tetragonal UKAsS (space group P4/nmm, no. 129) by r2SCAN meta-GGA → formation energy -1.15 eV/atom
rutile ferrous fluoride (space group P42/mnm, no. 136) by r2SCAN+U → formation energy -2.54 eV/atom; vs lab value: formation enthalpy -705.8 kJ/mol (rutile type, 298 K)
monoclinic PbInHg2Rb2 (space group C2/m, no. 12) by r2SCAN meta-GGA → formation energy -0.19 eV/atom
tetragonal AuKF2 (space group I41/amd, no. 141) by r2SCAN meta-GGA → formation energy -1.74 eV/atom
tetragonal YRbS4 (space group P4/nbm, no. 125) by r2SCAN+rVV10 → formation energy -1.46 eV/atom
monoclinic AuRuC3N3 (space group C2/m, no. 12) by r2SCAN meta-GGA → formation energy 0.47 eV/atom
cubic SnMnCs2Cl6 (space group Fm-3m, no. 225) by r2SCAN meta-GGA → formation energy -1.79 eV/atom
B20 cobalt monosilicide by DFT (PBE) → formation energy -0.60 eV/atom; vs lab value: formation enthalpy -24 kcal/mol (FeSi type)
tetragonal Pd2LaO4 (space group I41/a, no. 88) by DFT (PBE) → formation energy -1.58 eV/atom
rhombohedral strontium orthoarsenate (space group R-3m, no. 166) by r2SCAN meta-GGA → formation energy -2.52 eV/atom; vs lab value: formation enthalpy -3317.1 kJ/mol, or -2.6446 eV/atom (298 K)
rhombohedral WZrLi2O6 (space group R3, no. 146) by r2SCAN meta-GGA → formation energy -2.77 eV/atom
orthorhombic Rh2ErSi (space group Cmcm, no. 63) by DFT (PBE) → formation energy -1.02 eV/atom
hexagonal divanadium phosphide (space group P-62m, no. 189) by r2SCAN meta-GGA → formation energy -0.85 eV/atom
CsNaCoO3 (space group Cmcm) by r2SCAN+U → formation energy -1.36 eV/atom
orthorhombic VNaBr3 (space group Cmcm, no. 63) by r2SCAN+rVV10 → formation energy -1.36 eV/atom
orthorhombic U2Ge (space group Pnma, no. 62) by r2SCAN meta-GGA → formation energy -0.26 eV/atom